Simulation summary

Calculations on gallium substituted for germanium or silicon at the interface between SiO2 and the Si0.75Ge0.25(001) substrate (1.66×10¹⁴ per cm²) with HSE06 (remark: a nearly equal site gives another shift; includes band bending; an idealized interface; this method failed its lab check) yield a ΔV_dopant (electron energy, SiO2 − Si0.75Ge0.25) of 0.28 eV.

With r2SCAN with HSE06 band edges, we obtain for the Ta2B–AlGaN2(000-1) interface (remark: this method failed its lab check) an Ec − EF at the interface of 0.88 eV and an EF − Ev at the interface of 3.30 eV.

With r2SCAN+rVV10, we obtain for CuPd(110) deposited on Sr2TiO4(001) a film–substrate separation of 2.40 Å.

Calculations on a crystalline Ag/HfO2 stack, with 4.5 interfacial O atoms per nm² with r2SCAN with HSE06 band edges (remark: a learned potential made the glass; doubtful) yield an EF − Ev at the interface of 1.776 eV.